Calculations on a (010) film of FeNiB2 (about 9 Å thick (on the ordered crystal's own axes), with Co for the outermost Fe) with PBEsol yield an average nearest-neighbor distance ⟨d_NN⟩ of 1.923 Å, an out-of-plane distance between the outermost atoms of 7.445 Å and a first-neighbor distance from a substitutional site to the film's host atoms of 2.029 Å. Calculations on a sheet of gamma-InSe (R3m) (2 layers) with PBE+D3(BJ) yield an average nearest-neighbor distance ⟨d_NN⟩ of 2.660 Å, an out-of-plane distance between the outermost atoms of 13.70 Å and an average interlayer spacing of 8.319 Å.